The reaction O-Sn(iPr)(NMe2)2* + H2O → O-Sn(iPr)(NMe2)(OH)* + HNMe2 (co-reactant's ligand exchange; following O-H* + Sn(iPr)(NMe2)3 → O-Sn(iPr)(NMe2)2* + HNMe2; the grafted Sn is bonded to one O and two OH of the surface) on hydroxylated β-Ga2O3(010), with 5.8 terminal OH and 5.8 bridging OH per nm² (1.37 nm² cell) was studied in RPBE//r²SCAN+rVV10 (remark: r2SCAN+rVV10 missed its lab check on barriers; a barrierless path may exist; a higher saddle may lie on the way; other bonds change too; the barrier may be largely the molecule's release from another site; the path ends above the lowest product, and the step's own rise may be far lower; the reference surface relaxed to a lower form), where its overall energy barrier including desorption (largest rise from any state to a later one) equals 0.06 eV.
The reaction I* + H* → HI(g) (recombinative desorption) at two neighbouring top atoms (Ge-I and Sn-H) on Ge(111) with H termination away from the reaction site (slab model with a 1.25 nm² lateral cell) was studied in r²SCAN+rVV10, where its zero-point energy correction to the reaction energy to the separated products equals -0.06 eV.
An O atom (in HO2; bonded to O, and to Ga of the surface) of reacted H2O2 (split into HO2 (on Ga) and H (on N)) on bare GaN(10-10) (coverage 1.01 per nm²) was studied in r²SCAN ΔSCF on r²SCAN+rVV10 geometries (remark: its lab check passed, but had no case like this; other products may be lower; less sure, as electrons probably drifted into a level that the hole pulls down), where its BE(O 1s) relative to E_vac of the surface prior to adsorption (single-line experimental calibration) equals 536.67 eV.
Within r²SCAN+rVV10, the reaction O-AlCl2* + H2 → O-AlHCl* + HCl (co-reactant's ligand exchange; following O-H* + AlCl3 → O-AlCl2* + HCl; the grafted Al is bonded to one O and one OH of the surface) on (101) surface of α-cristobalite SiO₂ with 4.9 Q³ silanols per nm² (simulation box cross-sectional area: 1.63 nm2) (remark: charges from the smooth valence density) is found to have a Bader charge on the reacting Al atom in the transition state of 2.45 e and a Bader charge on the reacting Cl atom in the transition state of -0.65 e.
the aqueous-phase reaction between HBr and AlCl₂(NH₂)(H₂O) forming NH₃ and AlBrCl₂(H₂O) (1 M undissociated species in pure water, implicit solvent only) was studied in r²SCAN-D4/SMD//B3LYP-D4 (remark: checked against only a few measurements), where its change in Gibbs energy on reaction at 25 °C equals 10.8 kJ mol⁻¹.
Within harmonic transition-state theory on RPBE//rev-vdW-DF2, the reaction NiCp(NO)* → Ni(Cp)* + NO* on Ni/Si-terminated NiSi(111) precovered with 2.6 N(CH3)2 per nm² (slab area 1.16 × 10⁻¹⁴ cm² per cell) (remark: the layer rearranges into a higher form than its reference, and a lower one may exist; an adsorbed state may be short-lived; may be too fast, as any rise to the separated fragments isn't counted; the reactant is unbound in this method, so this means little) is found to have a log10(k1/s⁻¹), forward step, T = 200 °C of 6.0, a log10(k1/s⁻¹), forward step, T = 300 °C of 7.2 and a log10(k1/s⁻¹), forward step, T = 400 °C of 8.1.
O on As's site next to interstitial H in zinc-blende GaAs [F-43m] (charge +1, spin 1/2, about Cs symmetry, nucleus: Ga with 4 As at 2.45 Å, 3.93 Å from the atom with the most spin, mean of 2 alike) was studied in r²SCAN on HSE06 geometries (remark: this charge is never the stable one; the isotropic part lacks core polarization; in a test radical the isotropic part was over 25% off the all-electron value), where its isotropic hyperfine parameter a(⁶⁹Ga) equals 77.4 MHz and its b(⁶⁹Ga) (axial hf term, A∥ = a + 2b) equals 6.07 MHz.
Within r²SCAN, Au1 Sn1 [P6₃/mmc, #194] (structure type NiAs, shear plane (0001), shear direction [2-1-10], other σij = 0) is found to have a length of the most stretched Au–Sn bond at 0% shear strain of 2.880 Å, a length of the most stretched Au–Sn bond at 1.4% shear strain of 2.895 Å, a length of the most stretched Au–Sn bond at 3.5% shear strain of 2.919 Å, a length of the most stretched Au–Sn bond at 7% shear strain of 2.963 Å, a length of the most stretched Au–Sn bond at 10.5% shear strain of 3.010 Å and a length of the most stretched Au–Sn bond at 14% shear strain of 3.061 Å.
The reaction OH* + phenol → OPh* + H2O (surface group's replacement) on hydroxylated (111) surface of bixbyite-type In₂O₃, bearing 3.4 bridging OH groups per square nanometre (slab model with a 1.78 nm² lateral cell) was studied in HSE06-D3(BJ)//r²SCAN+rVV10 (remark: not checked against measurements; no saddle was found; the barrier from the intact adsorbed state is unknown; the product isn't quite the equation's), where its overall energy barrier including desorption (largest rise from any state to a later one) equals 1.20 eV.
An O atom (bonded to 1 Zn at 1.91 Å and 2 In at 2.10 to 2.23 Å; 2.7 Å from the defect's centre; 1.5 Å into the amorphous InGaZnO4 from the interface) at Cu on Ga's site with added H (charge 0; spin moment 1 μB; 3.6 Å into the amorphous InGaZnO4 from the interface) in a stack of amorphous SiO2 on amorphous InGaZnO4 (model 2) was studied in PBEsol ΔSCF on HSE06 geometries (remark: atoms' shifts narrowly missed their lab check; one small model of the interface; a lower structure may be missing), where its O 1s binding energy shift due to initial-state effects, relative to the line averaged over the interior of the amorphous InGaZnO₄ before the defect is introduced equals -0.39 eV and its O 1s CLS, screening part (ref. mean line inside defect-free a-InGaZnO₄) equals -0.17 eV.
Within r²SCAN, an yttrium substitutional on aluminum adjacent to a nitrogen vacancy in w-AlN (charge +3, atom: Al with 4 N at 1.83 to 2.10 Å and 3 Al at 2.60 Å, 2.7 Å from the defect) is found to have an Al Bader charge q (ground state) of 2.37 e and a shift in the QTAIM atomic charge of Al from its value in the defect-free crystal of -0.03 e.
An O atom (bonded to 3 Al at 1.85 to 1.89 Å; 2.8 Å from the defect's centre; 3.5 Å into the amorphous Al2O3 from the interface at the N face (000-1) of GaN) at interstitial H (charge +1; 5.3 Å into the amorphous Al2O3 from the interface at the N face (000-1) of GaN) in a stack of Al₂O₃ on (0001) GaN was studied in PBEsol ΔSCF on HSE06 geometries (remark: atoms' shifts narrowly missed their lab check; one small model of the interface; the glass has partly ordered; includes a wider rearrangement of the stack), where its O 1s core-level shift with respect to the mean binding energy in the interior of a-Al₂O₃ without the defect equals 0.64 eV, its O 1s binding energy shift due to initial-state effects, relative to the line averaged over the interior of the amorphous Al₂O₃ before the defect is introduced equals 0.90 eV and its O 1s CLS, screening part (ref. mean line inside defect-free a-Al₂O₃) equals -0.26 eV.